r2SCAN+rVV10 run on C18H20N2 (space group P21/c) finished: CBM effective mass = 3.30 m₀